{"compound": "RuB", "space_group": "P-6m2", "system": "-1% biaxial strain in the (10-10) plane", "method": "GGA-PBEsol", "remark": "without LO-TO splitting", "ω_max(Γ) [cm⁻¹]": 577}
{"compound": "V7W", "space_group": "I4/mmm", "method": "PET-OMat-S (machine-learned potential)", "remark": "without LO-TO splitting", "ω_max(Γ) [cm⁻¹]": 270}
{"compound": "LaCuAl2Ga", "space_group": "I4mm", "system": "+3% biaxial strain in the (001) plane, other dimensions held", "method": "MACE-MPA-0 (machine-learned potential)", "remark": "without LO-TO splitting", "ω_max(Γ) [cm⁻¹]": 255}
{"compound": "FeB-type TiSi", "space_group": "Pnma", "system": "+1.12% shear strain between [100] and [010]", "method": "HSE06", "remark": "without LO-TO splitting", "ω_max(Γ) [cm⁻¹]": 474}
{"compound": "AlB2N3", "space_group": "P-4m2", "system": "+1.5% biaxial strain in the (001) plane", "method": "GGA-PBEsol", "remark": "without LO-TO splitting", "ω_max(Γ) [cm⁻¹]": 1127}
{"compound": "Na2SiP2", "space_group": "Ibam", "method": "GGA-PBEsol", "remark": "without LO-TO splitting", "ω_max(Γ) [cm⁻¹]": 498}
{"compound": "La2Al2Te", "space_group": "R-3m", "method": "HSE06", "remark": "without LO-TO splitting", "ω_max(Γ) [cm⁻¹]": 385}
{"compound": "Ba3Bi2O8", "space_group": "R-3m", "method": "MACE-MPA-0 (machine-learned potential)", "remark": "without LO-TO splitting", "ω_max(Γ) [cm⁻¹]": 629}
{"compound": "KAgF2", "space_group": "P6_3/mmc", "method": "GGA-PBEsol", "remark": "without LO-TO splitting", "ω_max(Γ) [cm⁻¹]": 342}
{"compound": "GeO2 (germania)", "space_group": "I4_1/amd", "method": "GGA-PBEsol", "remark": "without LO-TO splitting", "ω_max(Γ) [cm⁻¹]": 797, "expt.": "GeO2 (rutile, P42/mnm): highest zone-centre phonon = 870 cm⁻¹ (B2g Raman)"}
{"compound": "Au4Sn3", "space_group": "I4/mmm", "method": "PET-OMat-S (machine-learned potential)", "remark": "without LO-TO splitting", "ω_max(Γ) [cm⁻¹]": 110}
{"compound": "Sr6S5Te", "space_group": "C2/m", "method": "PET-OMAD-S (machine-learned potential)", "remark": "without LO-TO splitting", "ω_max(Γ) [cm⁻¹]": 242}
{"compound": "wurtzite beryllium oxide", "system": "at 6 GPa", "method": "r²SCAN", "remark": "without LO-TO splitting", "ω_max(Γ) [cm⁻¹]": 908, "expt.": "BeO (bromellite, P63mc) at ambient pressure: highest zone-centre phonon = 1097 cm⁻¹ (Raman)"}
{"compound": "In2Al5As4Bi3", "space_group": "R3m", "method": "PET-OMat-S (machine-learned potential)", "remark": "without LO-TO splitting", "ω_max(Γ) [cm⁻¹]": 343}
{"compound": "spinel nickel germanate", "method": "rigid-ion Morse (force field)", "remark": "without LO-TO splitting", "ω_max(Γ) [cm⁻¹]": 890}
{"compound": "Ga2SeTe2", "space_group": "Imm2", "system": "at 8 GPa", "method": "GGA-PBEsol", "remark": "without LO-TO splitting", "ω_max(Γ) [cm⁻¹]": 283}
{"compound": "ordered CGe3.5Si1.5", "space_group": "P3m1", "method": "GGA-PBEsol", "remark": "without LO-TO splitting", "ω_max(Γ) [cm⁻¹]": 620}
{"compound": "cubic antiperovskite Ca3GeO", "space_group": "Pm-3m", "system": "+1.5% uniaxial strain along [001]", "method": "LDA", "remark": "without LO-TO splitting", "ω_max(Γ) [cm⁻¹]": 377}
{"compound": "Fe5Pt", "space_group": "Cmmm", "method": "HSE06", "remark": "without LO-TO splitting", "ω_max(Γ) [cm⁻¹]": 283}
{"compound": "Y2AlN3", "space_group": "Immm", "method": "r2SCAN+D3(BJ)-ATM", "remark": "without LO-TO splitting", "ω_max(Γ) [cm⁻¹]": 601}
{"compound": "MgVI4", "space_group": "R-3m", "method": "r2SCAN+D3(BJ)", "remark": "without LO-TO splitting", "ω_max(Γ) [cm⁻¹]": 284}
{"compound": "Hg6ZnS2Se5", "space_group": "R3m", "system": "+3.38% shear strain between [0001] and [1-100]", "method": "PET-MAD-S 1.6 (machine-learned potential)", "remark": "without LO-TO splitting", "ω_max(Γ) [cm⁻¹]": 254}
{"compound": "SrCa3Ag", "space_group": "Pm-3m", "method": "PET-OMAD-S (machine-learned potential)", "remark": "without LO-TO splitting", "ω_max(Γ) [cm⁻¹]": 207}
{"compound": "MgLaCo2P2", "space_group": "P-3m1", "method": "HSE06", "remark": "without LO-TO splitting", "ω_max(Γ) [cm⁻¹]": 410}